RuNi3Al4 [P4/mmm], Cu substituting for Ni (next to 8 Al and 6 Ni), 1 in 12 by HSE06 => density of states N(E) averaged over approximately EF ± 0.4 eV 0.317 states/eV per atom
In4AlN5 [I-4m2] by PBEsol => frequency of the lowest Γ-point optical mode (negative values denote imaginary frequencies) 81.89 cm-1